Compound; Symmetry; System; Theory; Remark; Result
monoclinic HfO2; P21/c; Ru on Hf's site, charge -3, spin 1/2, about C1 symmetry, nucleus: O with 3 Hf at 2.04 to 2.13 Å, 3.14 Å from the atom with the most spin; r2SCAN on HSE06 geometries; "this charge is never the stable one; the sign means little, as η is near 1"; quadrupole coupling eQVzz/h of ¹⁷O 0.71 MHz
alpha-quartz SiO2; P3221; B on Si's site next to Ge on Si's site, charge 0, spin 1/2, about C1 symmetry, nucleus: O with 1 Ge at 1.77 Å, with the most spin; r2SCAN on HSE06 geometries; -; "quadrupole coupling eQVzz/h of ¹⁷O -14.4 MHz; net spin on the atom (in its Voronoi cell) 0.929 electrons"